Computed values

Cs2KAu3Sb2 (space group R-3m) | r²SCAN+rVV10 | density 6.77 g/cm³ | cohesive energy 2.93 eV/atom
cubic KSrNbTcO6 (space group F-43m) | DFT-HSE06 | density 5.50 g/cm³
monoclinic Sc4Rh3Ge4 (space group C2/m) | DFT-PBE | net moment 0.00 μB/atom
tetragonal Fe3CoIr2Si2 (space group P-4m2) | DFT-r2SCAN | volume 12.3 Å³/atom